Calculated properties

| Compound | Space group | System | Theory | Remark | Result |
|---|---|---|---|---|---|
| NaPrTe<sub>2</sub> | Fd-3m, #227 | Nd incorporated on the Pr sublattice (NdPr), in the growth limit that most favours this defect | r²SCAN+rVV10 with HSE06 band edges | - | formation energy for E<sub>F</sub> in the middle of the band gap 0.01 eV |
| ordered In<sub>0.25</sub>Ga<sub>0.75</sub>N | P3m1, #156 | self-trapped hole | DFT (r2SCAN) | no self-trapped carrier was found | self-trapping energy 0.00 eV |